First-principles data

Ba2SrPb2Nb4O15 (space group P3m1, No. 156) | DFT-PBEsol (remark: doubtful: the cell and its end members may not have kept one structure) | energy of mixing from Ba3Pb2Nb4O15 and Sr3Pb2Nb4O15 in the P3m1 structure: -0.683 meV/atom
BaSr2Pb2Nb4O15 (space group P3m1, No. 156) | AM05 (remark: doubtful: it includes the strain energy of another functional's geometry) | energy of mixing from Ba3Pb2Nb4O15 and Sr3Pb2Nb4O15 in the P3m1 structure: -2.267 meV/atom